{"compound": "monoclinic HfO2", "space_group": "P21/c", "system": "Sn on Hf's site next to Y on Hf's site, charge +1, spin 1, about C1 symmetry, nucleus: Hf with 7 O at 2.01 to 2.34 Å, 3.8 Å from the atom with the most spin", "method": "r2SCAN on HSE06 geometries", "remark": "the isotropic part lacks core polarization", "A_iso(¹⁷⁷Hf) [MHz]": -11.4, "dipolar ¹⁷⁷Hf hyperfine coupling constant T (A∥ = a_iso + 2T) [MHz]": 0.56}